{"compound": "SnPd2Ba5", "space_group": "Fmmm, orthorhombic", "system": "neutral H interstitial (H_i), 32 atoms per supercell", "method": "DFT (PBEsol)", "largest host-atom relaxation distance [Å]": 0.140}
{"compound": "ordered Sn0.5Ge0.5Se0.125S0.125Te0.75", "space_group": "Cm, monoclinic", "method": "SevenNet-l3i5 (machine-learned potential)", "remark": "doubtful: it includes the strain energy of another functional's geometry", "enthalpy of formation [eV/atom]": -0.2}
{"compound": "ordered GaAs0.6Sb0.4(100)", "space_group": "I-4m2, tetragonal", "system": "t_film = 6.2 Å", "method": "hybrid DFT (HSE06)", "electron affinity [eV]": 4.5}
{"compound": "Ga3In3P4Sb2", "space_group": "Pmm2, orthorhombic", "system": "S on the P site (SP) (site 4 of 4), 1-in-8 replacement", "method": "hybrid DFT (HSE06)", "theoretical maximum bandgap in the neighbourhood of the Fermi energy [eV]": 0.529, "theoretical occupied-unoccupied gap [eV]": 0.000}
{"compound": "mitrofanovite Pt3Te4", "space_group": "R-3m, rhombohedral", "system": "Al on the Pt site (AlPt) (next to 3 Pt and 3 Te), 1-in-12 replacement", "method": "HSE12s", "average DOS within approximately ±0.4 eV of the Fermi level [states/eV per atom]": 0.289}
{"compound": "ordered Sc0.2In0.6Al0.2N(100)", "space_group": "Imm2, orthorhombic", "system": "t_film = 6.9 Å", "method": "hybrid DFT (HSE06)", "electron affinity [eV]": 4.0}
{"compound": "HfTi3P5", "space_group": "Cm", "method": "DFT (PBEsol)", "R at 589 nm [%]": 49.54, "index of refraction n for 589 nm light": 3.464, "k at 589 nm": 2.745, "index of refraction n for 193 nm light": 1.571, "k at 193 nm": 2.163}
{"compound": "Cu3NiSr2Si2(11-20)", "space_group": "P3m1, trigonal", "system": "t_film = 10.2 Å", "method": "WC", "remark": "doubtful: it includes the strain energy of another functional's geometry", "surface energy γ [J/m^2]": 1.4}
{"compound": "CuSr2Ge2O7(100)", "space_group": "P-421m, tetragonal", "system": "t_film = 4.1 Å", "method": "SOGGA", "net magnetization [μB/atom]": 0.1}
{"compound": "Ga8Ni4Ca", "space_group": "C2/m, monoclinic", "system": "Zn on the Ni site (ZnNi), 1-in-8 replacement", "method": "r2SCAN+rVV10", "average DOS within approximately ±0.4 eV of the Fermi level [states/eV per atom]": 0.321}
{"compound": "Fe4MoHf", "space_group": "F-43m, cubic", "system": "neutral antisite Mo on the Hf sublattice (MoHf), 24 atoms per supercell", "method": "MS0", "remark": "doubtful", "average DOS within approximately ±0.4 eV of the Fermi level [states/eV per atom]": 0.852, "spin polarization near EF [%]": -0.60, "total spin moment ms of the cell [μ_B]": 23.89, "largest atomic spin magnetic moment [μ_B]": 1.956}
{"compound": "Mg2Ta2Ir3", "space_group": "R-3m", "system": "neutral Ir vacancy (14-fold site), 28-atom cell", "method": "DFT (r2SCAN)", "average DOS within approximately ±0.4 eV of the Fermi level [states/eV per atom]": 0.425}
{"compound": "MnTi2Zr", "space_group": "P4/mmm, tetragonal", "method": "DFT (PBEsol)", "elastic stiffness constant C13 [GPa]": 90.94, "elastic stiffness constant C33 [GPa]": 161.9, "elastic stiffness constant C44 [GPa]": 20.41, "Poisson's ratio (Hill)": 0.373, "polycrystalline longitudinal sound velocity [km s⁻¹]": 5.328, "shear sound speed (polycrystalline) [km s⁻¹]": 2.396}
{"compound": "Al2Ru(001)", "space_group": "I4/mmm, tetragonal", "system": "t_film = 12.6 Å", "method": "DFT (LDA)", "remark": "doubtful: it includes the strain energy of another functional's geometry", "surface energy γ [J/m^2]": 1.8}
{"compound": "PtRhV6", "space_group": "Pm-3, cubic", "system": "Ir on the Rh site (Ir_Rh), 1-in-4 replacement", "method": "HISS", "average DOS within approximately ±0.4 eV of the Fermi level [states/eV per atom]": 0.614}
{"compound": "SiGeC3", "space_group": "Cm, monoclinic", "method": "MACE-MPA-0 (machine-learned potential)", "Voigt–Reuss–Hill shear modulus [GPa]": 109.2, "Young's modulus (Voigt–Reuss–Hill average) [GPa]": 271.2, "highest zone-center phonon frequency of the computed cell [cm-1]": 842.5, "mixing enthalpy with respect to Cm Si2C3 and Cm Ge2C3 [meV/atom]": -28.03, "Poisson's ratio (Hill)": 0.242, "polycrystalline longitudinal sound velocity [km s⁻¹]": 8.577}
{"compound": "MgIr2In", "space_group": "Fm-3m", "system": "(110) surface, 11.1 Å film", "method": "hybrid DFT (HSE06)", "remark": "doubtful", "average DOS within approximately ±0.2 eV of the Fermi level [states/eV per atom]": 0.270}
{"compound": "PdPtSrO6(11-20)", "space_group": "P312, trigonal", "system": "t_film = 10.4 Å", "method": "mBEEF", "average DOS within approximately ±0.2 eV of the Fermi level [states/eV per atom]": 0.895}
{"compound": "NbRuIr2", "space_group": "P4/mmm", "system": "neutral Nb-on-Ru antisite, 32-atom cell, from the pure elements", "method": "DFT (r2SCAN)", "energy of formation [eV]": 0.2}
{"compound": "ZrBaGeO5", "space_group": "C2/c, monoclinic", "system": "Al on the Ge site (AlGe), 1-in-4 replacement", "method": "DFT (PBEsol)", "substitution energy E_sub [eV]": -0.9}
{"compound": "Ga5ScN6", "space_group": "C2/m", "method": "AM05", "theoretical band gap [eV]": 1.6}
{"compound": "Al3Ga2InP6", "space_group": "P3m1, trigonal", "system": "neutral Al vacancy (VAl) (site 3 of 3), 48-site supercell, all Δμ = 0 relative to the elemental phases", "method": "DFT (r2SCAN)", "energy of formation [eV]": 5.1}
{"compound": "ordered PdIn0.5Ga0.5", "space_group": "P4/mmm, tetragonal", "system": "Cd on the In site (CdIn), 1-in-8 replacement", "method": "hybrid DFT (HSE06)", "substitution energy E_sub [eV]": 0.0}
{"compound": "MgMnIn4Se3S5", "space_group": "Cm", "method": "PET-OMat-S (machine-learned potential)", "Voigt–Reuss–Hill shear modulus [GPa]": 20.96, "Young's modulus (Voigt–Reuss–Hill average) [GPa]": 56.02, "highest zone-center phonon frequency of the computed cell [cm-1]": 325.6, "mixing enthalpy with respect to R3m MgMnIn4S8 and R3m MgMnIn4Se8 [meV/atom]": 12.38, "Poisson's ratio (Hill)": 0.336, "polycrystalline longitudinal sound velocity [km s⁻¹]": 4.300}
{"compound": "Sc3Sb2S", "space_group": "P-3m1, trigonal", "system": "neutral Sb vacancy (VSb), 24 atoms per supercell", "method": "DFT (r2SCAN)", "average DOS within approximately ±0.4 eV of the Fermi level [states/eV per atom]": 0.434}
{"compound": "Ti8In2C3N3", "space_group": "P-3m1", "system": "Al substituting for In, 12.5% Al", "method": "hybrid DFT (HSE06)", "average DOS within approximately ±0.4 eV of the Fermi level [states/eV per atom]": 0.254}
{"compound": "In9Rh2Ba", "space_group": "P6/mmm, hexagonal", "system": "Ge on the In site (GeIn) (10-fold site), 1-in-18 replacement", "method": "DFT (r2SCAN)", "substitution energy E_sub [eV]": 0.8}
{"compound": "cobalt digermanide", "space_group": "C2/m, monoclinic", "method": "DFT (r2SCAN)", "smallest interatomic separation [Å]": 2.364}
{"compound": "Al2Se2S", "space_group": "P1", "method": "vdW-DF-cx", "remark": "doubtful: it includes the strain energy of another functional's geometry", "enthalpy of formation [eV/atom]": -1.0}
{"compound": "Hf3S4Se2", "space_group": "P31m, trigonal", "system": "2D sheet, 2L", "method": "vdW-DF3-opt2", "remark": "doubtful", "ionization potential (IP) [eV]": 6.1}
{"compound": "Ag8Ca3", "space_group": "Im-3m, cubic", "system": "Au on the Ag site (AuAg) (6-fold site), 1-in-32 replacement", "method": "DFT (r2SCAN)", "theoretical occupied-unoccupied gap [eV]": 0.000}
{"compound": "Ga4Au3AgO8", "space_group": "R-3m, rhombohedral", "method": "PBE0+SOC", "V/N [A^3/atom]": 12}